First-principles data

At the ωB97X-D3(BJ) level, the transition state of the gas-phase ligand exchange SiCl(CH3)3 + SiH3N(CH3)2 → Si(CH3)3(N(CH3)2) + SiH3Cl (singlet path) shows an absolute frequency of the imaginary mode of 131 cm⁻¹ and a sum of Hirshfeld atomic charges Σq over the fragment from reactant 1 of -0.15 e.
According to ωB97X-D3(BJ), the transition state of the gas-phase protolysis IrCp(CO)2 + HI → IrI(CO)2 + CpH (along the singlet reaction coordinate) has an absolute frequency of the imaginary mode of 1152 cm⁻¹ and a sum of Hirshfeld atomic charges Σq over the fragment from reactant 1 of 0.46 e.
At the ωB97X-D3(BJ) level, the transition state of the gas-phase ligand exchange SiH3N(CH3)2 + Zn(C2H5)2 → SiH2(CH2CH3)(N(CH3)2) + ZnH(C2H5) (singlet path) shows an absolute frequency of the imaginary mode of 391 cm⁻¹, a N–Zn bond length (additional bond between the reactants) of 2.10 Å, a Mayer bond order (MBO) of the additional N–Zn bond linking the reactants of 0.37, a Si–Zn bond length (additional bond between the reactants) of 2.46 Å, a Mayer bond order (MBO) of the additional Si–Zn bond linking the reactants of 0.27 and a sum of Hirshfeld atomic charges Σq over the fragment from reactant 1 of -0.08 e.
At the ωB97X-D3(BJ) level, the NbF₅ + SiCl₄ → NbClF₄ + SiCl₃F TS (ligand exchange, gas phase) (along the singlet reaction coordinate) shows an absolute frequency of the imaginary mode of 95 cm⁻¹ and a sum of Hirshfeld atomic charges Σq over the fragment from reactant 1 of 0.04 e.
At the ωB97X-D3(BJ) level, the SiCl₄ + AlH(CH₃)₂ → SiHCl₃ + Al(CH₃)₂Cl TS (ligand exchange, gas phase) (step 2 of 2 on the singlet surface) shows an absolute frequency of the imaginary mode of 79 cm⁻¹, a Si–Al bond length (additional bond between the reactants) of 2.90 Å, a Mayer bond order (MBO) of the additional Si–Al bond linking the reactants of 0.16 and a sum of Hirshfeld atomic charges Σq over the fragment from reactant 1 of -0.08 e.
At the ωB97X-D3(BJ) level, the transition state of the gas-phase addition Ta((CH3)3CN)(N(CH3)2)3 + CH3OH → Ta((CH3)3CNH)(N(CH3)2)3(CH3O) (singlet path) shows an absolute frequency of the imaginary mode of 1416 cm⁻¹ and a sum of Hirshfeld atomic charges Σq over the fragment from reactant 1 of 0.09 e.
At the ωB97X-D3(BJ) level, the transition state of the gas-phase protolysis Ru(EtCp)(dmpd) + CH3OH → Ru(CH3O)(EtCp) + Hdmpd (singlet path; Hdmpd: 2,4-dimethyl-1,3-pentadiene, dmpd: 2,4-dimethylpentadienyl) shows an absolute frequency of the imaginary mode of 1320 cm⁻¹ and a sum of Hirshfeld atomic charges Σq over the fragment from reactant 1 of 0.09 e.
According to ωB97X-D3(BJ), the transition state of the gas-phase reaction CoCp(CO)2 + Si(OH)4 → Co(OSi(OH)3)(CO)2 + CpH (triplet path; second reactant: a molecular model of a silanol, in a model with no Si-H; surface modeled: silica) has an absolute frequency of the imaginary mode of 1084 cm⁻¹, a sum of Hirshfeld atomic charges Σq over the fragment from reactant 1 of 0.19 e and a total spin population on the atoms of the first reactant of 1.96.